{"compound": "SrZnTeO₅", "space_group": "C2/c, No. 15", "method": "GGA-PBEsol", "remark": "without LO-TO splitting", "highest optical phonon frequency at Γ [cm^-1]": 755}